Simulation summary

## orthorhombic magnesium sulfate (Pmn2₁, no. 31)
HSE results
calculated band gap: 7.82 eV